First-principles data

| compound | symmetry | functional | remark | result |
|---|---|---|---|---|
| monoclinic CaKBO3 | C2/m | DFT (r2SCAN) | without LO-TO splitting | top optical phonon 1199 cm-1 |
| orthorhombic AlSBr | Pnma | r2SCAN+rVV10 | - | energy of formation -1.26 eV/atom |